Calculated properties

According to LAK with a full core hole on r²SCAN geometries, an O atom (neighbours Ga at 1.89 Å (which has 4 O), Zn at 1.98 Å (4 O), Zn at 2.07 Å (4 O), In at 2.24 Å (5 O); 3.23 Å from the defect) at an O vacancy (charge +2; the missing O was bonded to 1 In, 1 Ga and 1 Zn; nearest metals Zn at 2.0 Å, Ga at 2.3 Å, In at 2.5 Å, Ga at 3.1 Å and Ga at 3.3 Å) in non-crystalline InGaZnO4 (remark: such values missed their lab check; a learned potential made the glass) has a shift of the onset of the O K-edge absorption (relative to the same atom without the defect) of 0.26 eV and a shift of the centroid of the O K-edge absorption (relative to the same atom without the defect) of 0.00 eV.